Formula & Space group & Case & Theory & DOS within ~0.4 eV of E_F [states/eV per atom] \\
\hline
orthorhombic BaLaGe2 & Cmcm & - & PBEsol+D3(BJ) & 0.694 \\
tetragonal Ba2Zn4Ga3Si & P-4m2 & - & optB88-vdW & 0.449 \\
triclinic Y6Ge2SbSe3 & P-1 & neutral Sb_Y (next to 1 Ge, 2 Sb and 3 Se), 36-site supercell & GGA-PBEsol & 0.231 \\
tetragonal MgRh2Si & P4/mmm & neutral V_Mg, 32-site supercell & HSEsol & 0.215 \\
monoclinic Ta5W2VC8 & Cm & neutral Vac_Ta (site 1 of 5), 48-site supercell & GGA-PBEsol & 0.349 \\
rhombohedral KZrTe2 & R3m & Sb_Te (site 2 of 2), 1/14 substitution & OFR2 & 0.546 \\
In4AsSb3 & P-1 & neutral Sb-on-As antisite, 32-atom cell & LDA & 0.556 \\
tetragonal Au4GaSnSb2 & I4/mmm & neutral V_Ga, 32-site supercell & HSE & 0.391 \\